First-principles data

Calculations on the reaction O-Si(OEt)3* → O-Si(OH)(OEt)2* + CH2=CH2 (alkene elimination; following O-H* + Si(OEt)4 → O-Si(OEt)3* + EtOH; the grafted Si is bonded to one O of the surface) on α-cristobalite SiO2(101) with 4.9 single silanols per nm² (1.63 nm² cell) with rev-vdW-DF2//r2SCAN+rVV10 (remark: not checked against measurements) yield a reaction energy (to the separated products) of 0.97 eV, a reaction energy (to the separated products, at the best site found) of 0.82 eV, a reaction energy (to the adsorbed products, before desorption) of 0.65 eV and a desorption energy of the gaseous product of 0.31 eV.